Q: What does r2SCAN+rVV10 give for a zero-bias MIM junction of FE Hf₀.₅Zr₀.₅O₂(111) (Pca2_1) with Ru(0001) on both sides (6 cation planes thick, ordered alloy, hcp Ru strained to fit the film, abrupt single-domain model, polarization counted from cubic fluorite, polarized from bottom to top, with one added O atom in the bottom electrode, one per 45 Å², neutral cell, planes counted from the interface that the polarization points away from) (remark: not checked against measurements)?
A: The mean QTAIM charge of the cations in cation plane 1 is 2.59 e, the mean QTAIM charge of the cations in cation plane 2 is 2.67 e, the mean QTAIM charge of the cations in cation plane 3 is 2.67 e, the mean QTAIM charge of the cations in cation plane 4 is 2.67 e, the mean QTAIM charge of the cations in cation plane 5 is 2.67 e and the mean QTAIM charge of the cations in cation plane 6 is 2.52 e.